Calculated properties

| Crystal | Space group | Theory | E$_{f}$ [eV/atom] |
|---|---|---|---|
| rhombohedral Ti$_{3}$NbO$_{6}$ | R3, #146 | r2SCAN | -2.96 |